DFT results

Mg4ZnS2Te3 in Imm2 by BEEF-vdW -> calculated band gap 1.8 eV
MgTlO6I in P312, at 4 GPa by r2SCAN meta-GGA (remark: without LO-TO splitting) -> ω_max(Γ) 730 cm^-1
NbTi5C3N3 in P4mm by HSE06 hybrid DFT -> ΔEf -1.4 eV/atom
Zr2VMo2 in R-3m, on the lattice of Ti2VMo2 by r2SCAN meta-GGA (remark: without LO-TO splitting) -> ω_max(Γ) 286 cm^-1